Q: What does PET-OMat-S (machine-learned potential) give for a neutral H interstitial in TaSi2 (P3112) (27-atom cell, Si-rich)?
A: The energy of formation is 1.16 eV.

Q: What does GGA-PBE give for a neutral C vacancy (next to 3 Hf and 3 Mo) in Hf2Zr2MoC5 (R-3m) (30-atom cell, from the pure elements) (remark: doubtful: it includes the strain energy of another functional's geometry)?
A: The energy of formation is -0.41 eV.

Task: estimate the LAK result for a neutral Si-on-Nb antisite in niobium disilicide (P3₂12, #153) (27-atom cell, Nb-rich) (remark: doubtful: it includes the strain energy of another functional's geometry).
Answer: energy of formation 5.68 eV

Task: estimate the MACE-MPA-0 (machine-learned potential) result for a neutral Te interstitial in Mo4S3Te5 (Cm) (24-atom cell, from the pure elements) (remark: doubtful: it includes the strain energy of another functional's geometry).
Answer: energy of formation 2.70 eV

Q: What does PET-OMAD-S (machine-learned potential) give for a neutral Si vacancy (site 3 of 3) in W₃MoSi₈ (tungsten molybdenum silicide) (Immm, #71) (36-atom cell, from the pure elements)?
A: The energy of formation is 2.16 eV.

Q: What does LDA give for a neutral As-on-Al antisite (site 2 of 2) in GaAl₂As₃ (gallium aluminum arsenide) (P3m1, #156) (24-atom cell, from the pure elements)?
A: The energy of formation is 2.26 eV.

Task: estimate the r²SCAN result for a neutral C vacancy (site 3 of 6) in C3Si2 (R3m) (40-atom cell, Si-rich) (remark: doubtful: it includes the strain energy of another functional's geometry).
Answer: energy of formation 1.49 eV

Q: What does PET-OMat-S (machine-learned potential) give for a neutral Sn vacancy (site 3 of 3) in Sn3Si7 (Cm) (30-atom cell, Sn-rich)?
A: The energy of formation is 2.58 eV.

Q: What does GGA-PBE give for a neutral Hf vacancy in Hf4Co7Ge6 (Im-3m) (34-atom cell, from the pure elements) (remark: doubtful: it includes the strain energy of another functional's geometry)?
A: The energy of formation is 2.71 eV.

Q: What does PET-OMAD-S (machine-learned potential) give for a neutral Au-on-Li antisite (next to 3 As, 4 Au, 3 Ga and 4 Li) in Li₄Au₂GaAs (lithium gold gallium arsenide) (R3m, #160) (32-atom cell, from the pure elements)?
A: The energy of formation is 0.76 eV.

Task: estimate the GGA-PBE result for a neutral Ta vacancy in C₄Si₂TaW (P3m1, #156) (32-atom cell, from the pure elements).
Answer: energy of formation 3.53 eV

Task: estimate the GGA-PBEsol result for a neutral O vacancy in antifluorite dipotassium monoxide (Fm3̄m, #225) (48-atom cell, K-rich).
Answer: energy of formation 1.28 eV

Task: estimate the rev-vdW-DF2 result for a neutral S-on-W antisite (site 1 of 4) in SSe₇W₄ (P3m1, #156) (36-atom cell, from the pure elements).
Answer: energy of formation 4.57 eV

Task: estimate the LDA result for a neutral Rb vacancy in BMgO₃Rb (P6₃/mmc, #194) (36-atom cell, from the pure elements) (remark: doubtful: it includes the strain energy of another functional's geometry).
Answer: energy of formation 3.79 eV

Task: estimate the WC result for a neutral La vacancy in LaCu2Ge2 (I4/mmm) (25-atom cell, from the pure elements) (remark: doubtful: it includes the strain energy of another functional's geometry).
Answer: energy of formation 4.99 eV

Task: estimate the GGA-PBEsol result for a neutral S vacancy (site 10 of 12) in Ca₄Hf₃ZrS₁₂ (calcium hafnium zirconium sulfide) (Pm, #6) (40-atom cell, from the pure elements).
Answer: energy of formation 3.18 eV

Task: estimate the r²SCAN result for a neutral Nb vacancy in AsCNb₂ MAX phase (32-atom cell, from the pure elements).
Answer: energy of formation 3.24 eV

Q: What does LDA give for a neutral Si vacancy in willemite-II Si3N4 (I-43d) (28-atom cell, Si-rich) (remark: doubtful: it includes the strain energy of another functional's geometry)?
A: The energy of formation is 11.19 eV.

Q: What does GGA-PBEsol give for a neutral As-on-Al antisite in Al₃As₃GaSb (R3m, #160) (32-atom cell, from the pure elements)?
A: The energy of formation is 1.85 eV.

Q: What does LDA give for a neutral S vacancy (next to 1 Sn and 2 Zr) in S₂Se₂SnZr (Pm, #6) (24-atom cell, from the pure elements)?
A: The energy of formation is 1.77 eV.

Q: What does MACE-MPA-0 (machine-learned potential) give for a neutral Ta-on-Nb antisite in Ta₂NbN₃ (tantalum niobium nitride) (P6̄, #174) (36-atom cell, from the pure elements)?
A: The energy of formation is -0.17 eV.

Task: estimate the SevenNet-0 (machine-learned potential) result for a neutral Te vacancy in Hf₂S₃Te (P3m1, #156) (24-atom cell, from the pure elements) (remark: doubtful: it includes the strain energy of another functional's geometry).
Answer: energy of formation 1.83 eV

Q: What does GGA-PBE give for a neutral O vacancy in cobalt(II) aluminate (Fd3̄m, #227) (56-atom cell, from the pure elements) (remark: doubtful: it includes the strain energy of another functional's geometry)?
A: The energy of formation is 5.65 eV.

Q: What does GGA-PBE give for a neutral La vacancy in A-lanthanum sesquioxide (30-atom cell, O-rich) (remark: doubtful: it includes the strain energy of another functional's geometry)?
A: The energy of formation is 3.89 eV.

Task: estimate the r2SCAN+rVV10 result for a neutral Mn-on-Ni antisite in MnNiF₄ (manganese nickel fluoride) (Cmmm, #65) (24-atom cell, from the pure elements) (remark: doubtful: it includes the strain energy of another functional's geometry).
Answer: energy of formation -1.89 eV

Q: What does GGA-PBE give for a neutral Hf-on-Ti antisite in HfTiSi4 (Amm2) (30-atom cell, from the pure elements)?
A: The energy of formation is 0.12 eV.

Task: estimate the r²SCAN result for a neutral N vacancy (site 1 of 2) in Ga₂NP (P3m1, #156) (32-atom cell, from the pure elements).
Answer: energy of formation 2.84 eV

Q: What does GGA-PBEsol give for a neutral Mn vacancy in Rb₂MnTe₂ (rubidium manganese telluride) (C2/c, #15) (30-atom cell, from the pure elements)?
A: The energy of formation is 0.80 eV.

Task: estimate the PET-OMAD-S (machine-learned potential) result for a neutral Ta vacancy (site 3 of 3) in Ta-W-Mo compound Ta₃WMo₃ (R3m, #160) (28-atom cell, from the pure elements).
Answer: energy of formation 4.36 eV

Task: estimate the MACE-MPA-0 (machine-learned potential) result for a neutral vanadium vacancy in Ti-V-Cu-In compound TiVCu₃In₃ (P4mm, #99) (32-atom cell, from the pure elements).
Answer: energy of formation -1.02 eV

Q: What does RPBE give for a neutral O vacancy (next to 3 Ga and 1 Zn) in Zn₂Ga₃AlO₈ (zinc gallium aluminum oxide) (R3̄m, #166) (28-atom cell, from the pure elements) (remark: doubtful: it includes the strain energy of another functional's geometry)?
A: The energy of formation is 4.19 eV.

Q: What does PET-OMAD-S (machine-learned potential) give for a neutral Se vacancy (site 2 of 3) in SSeZn₂ (P3m1, #156) (36-atom cell, from the pure elements)?
A: The energy of formation is 3.42 eV.